1. electron-induced dipolar dissociation of gaseous Zr(NCO)$_{4}$ into Zr(NCO)$_{3}$⁺ and NCO⁻: ωB97M-V//ωB97X-D3(BJ) (remark: not checked against measurements) E$_{th}$ (thermochemical, 0 K) 8.89 eV
2. H⁻ formation from gaseous InH$_{3}$(C$_{2}$H$_{4}$) by electron-induced ion-pair dissociation, leaving InH$_{2}$(C$_{2}$H$_{4}$)⁺: CCSD(T)//ωB97X-D3(BJ) (remark: not checked against measurements) E$_{th}$ (thermochemical, 0 K) 8.41 eV
3. gas-phase dissociative ionization e⁻ + MoCp(CO)3 → Mo(CO)3 + Cp⁺ + 2 e⁻: B2GP-PLYP-D3(BJ)//ωB97X-D3(BJ) (remark: not checked against measurements) E$_{th}$ (thermochemical, 0 K) 12.23 eV
4. dissociative ionization of gaseous CFBr$_{2}$I into CFBr$_{2}$ + I⁺ + 2 e⁻ by electron impact: ωB97M-V//ωB97X-D3(BJ) E$_{th}$ (thermochemical, 0 K) 12.14 eV
5. the gas-phase ion-pair formation e⁻ + RuO2Br2 → RuOBr2⁺ + O⁻ + e⁻: ωB97M-V//ωB97X-D3(BJ) (remark: not checked against measurements; unsure, as CCSD(T) disagrees) E$_{th}$ (thermochemical, 0 K) 11.67 eV
6. gas-phase dissociative ionization e⁻ + WO2Me2 → W(O)Me2⁺ + O + 2 e⁻: ωB97M-V//ωB97X-D3(BJ) (remark: not checked against measurements) E$_{th}$ (thermochemical, 0 K) 14.95 eV
7. I⁻ formation from gaseous RuI(CO) by electron-induced ion-pair dissociation, leaving Ru(CO)⁺: ωB97M-V//ωB97X-D3(BJ) (remark: not checked against measurements; a ground state's spin is unsure) E$_{th}$ (thermochemical, 0 K) 6.85 eV
8. the gas-phase ion-pair formation e⁻ + SnOBr2 → SnOBr⁺ (rearranged) + Br⁻ + e⁻: ωB97M-V//ωB97X-D3(BJ) (remark: not checked against measurements) E$_{th}$ (thermochemical, 0 K) 7.21 eV
9. gas-phase dissociative electron attachment e⁻ + Mo(NtBu)2Me2 → Mo(NtBu)2Me + CH3⁻: PBE0-D3(BJ)//ωB97X-D3(BJ) (remark: not checked against measurements) E$_{th}$ (thermochemical, 0 K) 3.00 eV
10. the gas-phase dissociative ionization e⁻ + TiMeF2 → TiF2⁺ + CH3 + 2 e⁻: PBE0-D3(BJ)//ωB97X-D3(BJ) (remark: not checked against measurements) E$_{th}$ (thermochemical, 0 K) 10.61 eV
11. gas-phase dissociative ionization e⁻ + SiEt(OMe) → Si(OMe)⁺ + C2H5 + 2 e⁻: r²SCAN-D4//ωB97X-D3(BJ) (remark: not checked against measurements) E$_{th}$ (thermochemical, 0 K) 9.07 eV
12. gas-phase dissociative electron attachment e⁻ + Mo(NtBu)2Br → Mo(NtBu)Br⁻ + NtBu: B2GP-PLYP-D3(BJ)//ωB97X-D3(BJ) (remark: not checked against measurements; spin-contaminated) E$_{th}$ (thermochemical, 0 K) 3.53 eV
13. gas-phase dissociative ionization e⁻ + Ti(iPr)Cl3 → Ti(iPr)Cl2 + Cl⁺ + 2 e⁻: B2GP-PLYP-D3(BJ)//ωB97X-D3(BJ) (remark: not checked against measurements) E$_{th}$ (thermochemical, 0 K) 17.34 eV
14. the gas-phase dissociative electron attachment e⁻ + SnF4(NH3) → SnF4⁻ + NH3: B2GP-PLYP-D3(BJ)//ωB97X-D3(BJ) (remark: not checked against measurements) E$_{th}$ (thermochemical, 0 K) -1.28 eV
15. the gas-phase dissociative electron attachment e⁻ + EtCp → C5H4⁻ (SMILES [C]1C=CC=C1) + C2H5, parent molecule: ethylcyclopentadienyl radical: PBE0-D3(BJ)//ωB97X-D3(BJ) (remark: not checked against measurements) E$_{th}$ (thermochemical, 0 K) 2.66 eV
16. F atom elimination from GeFBr$_{2}$ upon gas-phase electron capture to leave the GeBr$_{2}$⁻ anion: CCSD(T)//ωB97X-D3(BJ) (remark: not checked against measurements) E$_{th}$ (thermochemical, 0 K) 1.63 eV